First-principles data

Within HSE06, CuScBaSe3 (P2_1/m, No. 11) is found to have a mean separation ⟨d⟩ between copper and its 6 closest neighbors of 2.574 Å.